{"compound": "monoclinic Pb₂(C₂O₄)Cl₂", "space_group": "No. 12", "method": "r²SCAN", "mean phonon frequency ⟨ω⟩ for Pb atoms [cm-1]": 63, "mean phonon frequency ⟨ω⟩ for C atoms [cm-1]": 956, "mean phonon frequency ⟨ω⟩ for O atoms [cm-1]": 499, "mean phonon frequency ⟨ω⟩ for Cl atoms [cm-1]": 128}
{"compound": "orthorhombic sodium germanate", "space_group": "No. 36", "method": "r²SCAN", "mean phonon frequency ⟨ω⟩ for Na atoms [cm-1]": 206, "mean phonon frequency ⟨ω⟩ for Ge atoms [cm-1]": 293, "mean phonon frequency ⟨ω⟩ for O atoms [cm-1]": 441}
{"compound": "cubic TiRuRhAl", "space_group": "No. 216", "method": "r²SCAN", "mean phonon frequency [cm-1]": 237, "equivalent Debye temperature for the first phonon frequency moment [K]": 456, "maximum phonon gap [cm-1]": 16, "phonon zero-point energy E_ZP [meV/atom]": 44.2, "specific heat at constant volume at 298 K [J g⁻¹ K⁻¹]": 0.319}
{"compound": "tetragonal Cs₃GeF₇", "space_group": "No. 127", "method": "r²SCAN", "mean phonon frequency ⟨ω⟩ for Cs atoms [cm-1]": 61, "mean phonon frequency ⟨ω⟩ for Ge atoms [cm-1]": 309, "mean phonon frequency ⟨ω⟩ for F atoms [cm-1]": 280}
{"compound": "AuCu3-type ScIn₃", "space_group": "No. 221", "method": "r²SCAN", "mean phonon frequency ⟨ω⟩ for Sc atoms [cm-1]": 159, "mean phonon frequency ⟨ω⟩ for In atoms [cm-1]": 97}
{"compound": "hexagonal Gd₃WO₆(BO₃)", "space_group": "No. 173", "method": "r²SCAN", "mean phonon frequency ⟨ω⟩ for Gd atoms [cm-1]": 133, "mean phonon frequency ⟨ω⟩ for W atoms [cm-1]": 200, "mean phonon frequency ⟨ω⟩ for B atoms [cm-1]": 915, "mean phonon frequency ⟨ω⟩ for O atoms [cm-1]": 458}
{"compound": "HgCd4Te5", "space_group": "R3m", "method": "r2SCAN+rVV10", "mean phonon frequency ⟨ω⟩ for Hg atoms [cm-1]": 59, "mean phonon frequency ⟨ω⟩ for Cd atoms [cm-1]": 95, "mean phonon frequency ⟨ω⟩ for Te atoms [cm-1]": 107}
{"compound": "monoclinic gadolinium pyrosilicate", "space_group": "No. 14", "method": "r²SCAN", "mean phonon frequency ⟨ω⟩ for Gd atoms [cm-1]": 136, "mean phonon frequency ⟨ω⟩ for Si atoms [cm-1]": 588, "mean phonon frequency ⟨ω⟩ for O atoms [cm-1]": 477}
{"compound": "trigonal LaPtAlO₆", "space_group": "No. 149", "method": "r²SCAN", "mean phonon frequency ⟨ω⟩ for La atoms [cm-1]": 101, "mean phonon frequency ⟨ω⟩ for Pt atoms [cm-1]": 199, "mean phonon frequency ⟨ω⟩ for Al atoms [cm-1]": 379, "mean phonon frequency ⟨ω⟩ for O atoms [cm-1]": 432}
{"compound": "tetragonal Na₄IrO₄", "space_group": "No. 87", "method": "r²SCAN", "mean phonon frequency ⟨ω⟩ for Na atoms [cm-1]": 209, "mean phonon frequency ⟨ω⟩ for Ir atoms [cm-1]": 149, "mean phonon frequency ⟨ω⟩ for O atoms [cm-1]": 410}
{"compound": "monoclinic Sr₅CaS₆", "space_group": "No. 12", "method": "r2SCAN+rVV10", "mean phonon frequency ⟨ω⟩ for Sr atoms [cm-1]": 125, "mean phonon frequency ⟨ω⟩ for Ca atoms [cm-1]": 169, "mean phonon frequency ⟨ω⟩ for S atoms [cm-1]": 206}
{"compound": "monoclinic BaV(PO₄)₂", "space_group": "No. 12", "method": "r2SCAN+U", "mean phonon frequency ⟨ω⟩ for Ba atoms [cm-1]": 88, "mean phonon frequency ⟨ω⟩ for V atoms [cm-1]": 334, "mean phonon frequency ⟨ω⟩ for P atoms [cm-1]": 633, "mean phonon frequency ⟨ω⟩ for O atoms [cm-1]": 504}
{"compound": "Mn3Pd20P6", "space_group": "Fm-3m", "method": "r²SCAN", "mean phonon frequency ⟨ω⟩ for Mn atoms [cm-1]": 114, "mean phonon frequency ⟨ω⟩ for Pd atoms [cm-1]": 128, "mean phonon frequency ⟨ω⟩ for P atoms [cm-1]": 306}
{"compound": "tetragonal Sr₂CuO₂Br₂", "space_group": "No. 139", "method": "r2SCAN+rVV10", "mean phonon frequency ⟨ω⟩ for Sr atoms [cm-1]": 138, "mean phonon frequency ⟨ω⟩ for Cu atoms [cm-1]": 203, "mean phonon frequency ⟨ω⟩ for O atoms [cm-1]": 353, "mean phonon frequency ⟨ω⟩ for Br atoms [cm-1]": 107}
{"compound": "Heusler Fe2TiSn", "space_group": "Fm-3m", "method": "r²SCAN", "mean phonon frequency ⟨ω⟩ for Fe atoms [cm-1]": 198, "mean phonon frequency ⟨ω⟩ for Ti atoms [cm-1]": 214, "mean phonon frequency ⟨ω⟩ for Sn atoms [cm-1]": 153}
{"compound": "Zn3SeS2", "space_group": "Cc", "method": "r²SCAN", "mean phonon frequency ⟨ω⟩ for Zn atoms [cm-1]": 149, "mean phonon frequency ⟨ω⟩ for Se atoms [cm-1]": 167, "mean phonon frequency ⟨ω⟩ for S atoms [cm-1]": 273}
{"compound": "rhombohedral Ca₂BiHfO₆", "space_group": "No. 146", "method": "r²SCAN", "mean phonon frequency ⟨ω⟩ for Ca atoms [cm-1]": 223, "mean phonon frequency ⟨ω⟩ for Bi atoms [cm-1]": 127, "mean phonon frequency ⟨ω⟩ for Hf atoms [cm-1]": 152, "mean phonon frequency ⟨ω⟩ for O atoms [cm-1]": 364}
{"compound": "DyBi2O4Br", "space_group": "P4/mmm", "method": "r²SCAN", "mean phonon frequency ⟨ω⟩ for Dy atoms [cm-1]": 128, "mean phonon frequency ⟨ω⟩ for Bi atoms [cm-1]": 115, "mean phonon frequency ⟨ω⟩ for O atoms [cm-1]": 394, "mean phonon frequency ⟨ω⟩ for Br atoms [cm-1]": 84}
{"compound": "tetragonal Hg₃CdS₄", "space_group": "No. 121", "method": "r2SCAN+rVV10", "mean phonon frequency ⟨ω⟩ for Hg atoms [cm-1]": 55, "mean phonon frequency ⟨ω⟩ for Cd atoms [cm-1]": 97, "mean phonon frequency ⟨ω⟩ for S atoms [cm-1]": 242}
{"compound": "rhombohedral GaGeS", "space_group": "No. 166", "method": "r2SCAN+rVV10", "mean phonon frequency ⟨ω⟩ for Ga atoms [cm-1]": 167, "mean phonon frequency ⟨ω⟩ for Ge atoms [cm-1]": 209, "mean phonon frequency ⟨ω⟩ for S atoms [cm-1]": 239}
{"compound": "orthorhombic cadmium sulfate", "space_group": "No. 63", "method": "r²SCAN", "mean phonon frequency ⟨ω⟩ for Cd atoms [cm-1]": 118, "mean phonon frequency ⟨ω⟩ for S atoms [cm-1]": 681, "mean phonon frequency ⟨ω⟩ for O atoms [cm-1]": 504}
{"compound": "cubic Ta₅AuS", "space_group": "No. 216", "method": "r²SCAN", "mean phonon frequency ⟨ω⟩ for Ta atoms [cm-1]": 134, "mean phonon frequency ⟨ω⟩ for Au atoms [cm-1]": 116, "mean phonon frequency ⟨ω⟩ for S atoms [cm-1]": 296}
{"compound": "orthorhombic NaSrFeF₆", "space_group": "No. 19", "method": "r2SCAN+U", "mean phonon frequency ⟨ω⟩ for Na atoms [cm-1]": 208, "mean phonon frequency ⟨ω⟩ for Sr atoms [cm-1]": 136, "mean phonon frequency ⟨ω⟩ for Fe atoms [cm-1]": 284, "mean phonon frequency ⟨ω⟩ for F atoms [cm-1]": 273}
{"compound": "cubic Ga₈As₇P", "space_group": "No. 216", "method": "r²SCAN", "mean phonon frequency ⟨ω⟩ for Ga atoms [cm-1]": 177, "mean phonon frequency ⟨ω⟩ for As atoms [cm-1]": 189, "mean phonon frequency ⟨ω⟩ for P atoms [cm-1]": 302}
{"compound": "La₄Ga₂O₉ cuspidine", "method": "r²SCAN", "mean phonon frequency ⟨ω⟩ for La atoms [cm-1]": 135, "mean phonon frequency ⟨ω⟩ for Ga atoms [cm-1]": 256, "mean phonon frequency ⟨ω⟩ for O atoms [cm-1]": 382}
{"compound": "LaB2C2", "space_group": "P4/mbm", "method": "r²SCAN", "mean phonon frequency ⟨ω⟩ for La atoms [cm-1]": 125, "mean phonon frequency ⟨ω⟩ for B atoms [cm-1]": 698, "mean phonon frequency ⟨ω⟩ for C atoms [cm-1]": 672}
{"compound": "trigonal FeAlTeO₆", "space_group": "No. 163", "method": "r2SCAN+U", "mean phonon frequency ⟨ω⟩ for Fe atoms [cm-1]": 223, "mean phonon frequency ⟨ω⟩ for Al atoms [cm-1]": 425, "mean phonon frequency ⟨ω⟩ for Te atoms [cm-1]": 264, "mean phonon frequency ⟨ω⟩ for O atoms [cm-1]": 498}
{"compound": "cubic ScZr₆N₈", "space_group": "No. 225", "method": "r²SCAN", "mean phonon frequency ⟨ω⟩ for Sc atoms [cm-1]": 324, "mean phonon frequency ⟨ω⟩ for Zr atoms [cm-1]": 198, "mean phonon frequency ⟨ω⟩ for N atoms [cm-1]": 479}
{"compound": "rhombohedral In₃GaO₆", "space_group": "No. 148", "method": "r²SCAN", "mean phonon frequency ⟨ω⟩ for In atoms [cm-1]": 176, "mean phonon frequency ⟨ω⟩ for Ga atoms [cm-1]": 232, "mean phonon frequency ⟨ω⟩ for O atoms [cm-1]": 439}
{"compound": "monoclinic Sn₃(P₂O₇)₂", "space_group": "No. 14", "method": "r²SCAN", "mean phonon frequency ⟨ω⟩ for Sn atoms [cm-1]": 147, "mean phonon frequency ⟨ω⟩ for P atoms [cm-1]": 634, "mean phonon frequency ⟨ω⟩ for O atoms [cm-1]": 513}
{"compound": "rhombohedral SrSiF", "space_group": "No. 166", "method": "r²SCAN", "mean phonon frequency ⟨ω⟩ for Sr atoms [cm-1]": 134, "mean phonon frequency ⟨ω⟩ for Si atoms [cm-1]": 270, "mean phonon frequency ⟨ω⟩ for F atoms [cm-1]": 244}
{"compound": "trigonal BaMnPtO₆", "space_group": "No. 149", "method": "r²SCAN", "mean phonon frequency ⟨ω⟩ for Ba atoms [cm-1]": 89, "mean phonon frequency ⟨ω⟩ for Mn atoms [cm-1]": 320, "mean phonon frequency ⟨ω⟩ for Pt atoms [cm-1]": 195, "mean phonon frequency ⟨ω⟩ for O atoms [cm-1]": 439}